{"compound": "Co2PtTe6", "space_group": "P-31m", "system": "(11-20) surface, 10.0 Å film", "method": "PBEsol", "workfunction [eV]": 4.8}
{"compound": "tetragonal BaAu₃Si", "space_group": "I4mm", "system": "(1 0 0) facet, 9.3 Å thin film", "method": "HSE06", "workfunction [eV]": 3.5}
{"compound": "Sr2CuS2O", "space_group": "Immm", "method": "r2SCAN", "crystal density [g/cm^3]": 4.321, "⟨dNN⟩ [Å]": 2.368, "unit-cell edge length a [Å]": 3.908, "b lattice parameter [Å]": 4.399, "unit cell dimension c [Å]": 14.26, "average O nearest-neighbor distance [Å]": 2.199}
{"compound": "Mn5Co", "space_group": "Cmmm", "system": "(100) surface, 3.5 Å film", "method": "HSE06", "DOS within ~0.2 eV of EF [states/eV per atom]": 0.300, "spin polarization P close to the Fermi level [%]": -2.60, "max. atomic spin moment ms [μB]": 4.080}
{"compound": "tetragonal Sn₃Te", "space_group": "P4/mmm", "system": "(1 1 0) facet, 6.1 Å thin film", "method": "r2SCAN", "surface energy per unit area [J/m²]": 0.3}
{"compound": "TaNiGa", "system": "(110)-oriented film, ≈12 Å thick, Ga → Sn substitution at the outermost Ga sites", "method": "PBEsol", "DOS within ~0.2 eV of EF [states/eV per atom]": 0.703}
{"compound": "AlB2-type TaB2", "space_group": "P6/mmm", "system": "Al substituting for Ta, 5.56% Al", "method": "HSE06", "DOS within ~0.4 eV of EF [states/eV per atom]": 0.271}
{"compound": "Ba4Pd8As4Bi3Sb", "space_group": "Amm2", "method": "PET-OMat-S (machine-learned potential)", "Hill-averaged shear modulus GH [GPa]": 29.45, "Hill-averaged Young's modulus [GPa]": 76.36, "highest zone-center phonon frequency of the computed cell [1/cm]": 193.4, "mixing energy relative to BaPd₂AsSb and BaPd₂AsBi in the I4/mmm structure [meV per atom]": 0.622, "Hill-averaged Poisson ratio": 0.296, "vL (polycrystal) [km s⁻¹]": 3.492}
{"compound": "monoclinic Ge₆Si₅C", "space_group": "Pm", "system": "As dopant on a Ge site (As_Ge) (site 2 of 6), on 1 of 12 sublattice sites", "method": "HSE06", "substitutional energy [eV]": 0.1}
{"compound": "InGaNAs", "space_group": "R3m", "system": "(11-20) surface, 5.6 Å film", "method": "HISS", "EA [eV]": 4.4}
{"compound": "trigonal VMo₂CrN₄", "space_group": "P3m1", "method": "PBEsol", "C33 [GPa]": 830.3, "C44 [GPa]": 264.0, "Hill-averaged Poisson ratio": 0.222, "vL (polycrystal) [km s⁻¹]": 9.378, "polycrystalline transverse sound velocity [km s⁻¹]": 5.609, "Debye temperature ΘD from the average sound velocity [K]": 888.8}
{"compound": "orthorhombic MoRhP", "space_group": "Pnma", "method": "r2SCAN", "heat of formation [eV atom⁻¹]": -0.6}